ZnAl2Te4 (zinc aluminum telluride) (P-42m, No. 111), substitutional Ga on the Al site, 1/8 substitution | DFT (r2SCAN) | lattice constant a: 5.945 Å | lattice constant c: 6.094 Å | mean distance from the doped site to its 4 nearest neighbours: 2.651 Å | change in volume per atom: -0.103 %
NiAs-type SnCu (P63/mmc, No. 194), substitutional Si on the Sn site, 1/16 substitution | DFT (r2SCAN) | lattice constant a: 4.109 Å | lattice constant c: 5.002 Å | mean distance from the doped site to its 6 nearest neighbours: 2.533 Å | change in volume per atom: -1.579 %
ZrBr2I2 (P-1, No. 2) | r2SCAN+D3(BJ) | lattice constant a: 7.017 Å | lattice constant b: 7.697 Å | lattice constant c: 7.699 Å
betaII-Li2MnSiO4, substitutional Cu on the Mn site, 1/4 substitution | DFT (r2SCAN) | lattice constant a: 6.282 Å | lattice constant b: 5.301 Å | lattice constant c: 4.949 Å | mean distance from the doped site to its 4 nearest neighbours: 1.992 Å | change in volume per atom: -1.203 %
Hf2Pt2S3Se5, substitutional Te on the S site (site 1 of 3) in a sheet, 1/9 substitution | DFT (r2SCAN) | lattice constant a: 7.394 Å | lattice constant b: 12.30 Å | height between the outermost atoms: 3.225 Å | mean distance from the doped site to its 3 nearest neighbours: 2.766 Å | change in area per atom: 1.057 %
orthorhombic PdSi, substitutional Pt on the Pd site, 1/16 substitution | DFT (r2SCAN) | lattice constant a: 5.598 Å | lattice constant b: 3.444 Å | lattice constant c: 6.134 Å | mean distance from the doped site to its 10 nearest neighbours: 2.672 Å | change in volume per atom: 0.148 %
MgScZr (I4mm) | DFT (r2SCAN) | lattice constant a: 3.263 Å | lattice constant c: 13.20 Å | density: 3.791 g/cm³ | mean distance to the nearest neighbour: 3.149 Å | shortest distance between two atoms: 3.122 Å
CaCdPb (P-62m) | DFT (r2SCAN) | lattice constant a: 7.799 Å | lattice constant c: 4.750 Å | density: 7.161 g/cm³ | mean distance to the nearest neighbour: 3.100 Å | shortest distance between two atoms: 2.974 Å
In2Ga4PSb5 (P3m1, No. 156), substitutional Sn on the Sb site (site 2 of 5), 20% Sn-doped | DFT (r2SCAN) | lattice constant a: 4.310 Å | lattice constant c: 21.91 Å | mean distance from the doped site to its 4 nearest neighbours: 2.667 Å | change in volume per atom: -0.278 %
V4AuCuC2 (vanadium gold copper carbide) (P-6m2, No. 187), substitutional Pt on the Cu site, 1/4 substitution | DFT (r2SCAN) | lattice constant a: 2.898 Å | lattice constant c: 13.08 Å | mean distance from the doped site to its 12 nearest neighbours: 2.790 Å | change in volume per atom: 0.343 %
intermetallic CaScAu4Al2 (R-3m, No. 166), substitutional Ga on the Al site, 1/8 substitution | DFT (r2SCAN) | lattice constant a: 4.505 Å | lattice constant c: 26.46 Å | mean distance from the doped site to its 6 nearest neighbours: 2.759 Å | change in volume per atom: 0.703 %
Cd3InAlO6 (cadmium indium aluminum oxide) (R3m, No. 160) | DFT (r2SCAN) | lattice constant a: 3.408 Å | lattice constant c: 44.80 Å
brownmillerite-type Ca2Al2O5, substitutional Na on the Al site (4-fold site), 1/8 substitution | DFT (r2SCAN) | lattice constant a: 14.90 Å | lattice constant b: 5.347 Å | lattice constant c: 5.222 Å | mean distance from the doped site to its 4 nearest neighbours: 2.167 Å | change in volume per atom: 2.452 %
Mg3Hf3Zr (P63/m) | DFT (r2SCAN) | lattice constant a: 8.488 Å | lattice constant c: 4.967 Å
MgTl2SiSe4 (I-42m, No. 121) | hybrid DFT (HSE06) | lattice constant a: 8.146 Å | lattice constant c: 6.559 Å | density: 5.930 g/cm³ | mean distance to the nearest neighbour: 2.577 Å | shortest distance between two atoms: 2.290 Å
Cd3HgS2Te2 (R3m, No. 160), substitutional P on the Te site (next to 1 Cd and 3 Hg), 1/8 substitution | DFT (r2SCAN) | lattice constant a: 4.353 Å | lattice constant c: 43.06 Å | mean distance from the doped site to its 4 nearest neighbours: 2.476 Å | change in volume per atom: -2.447 %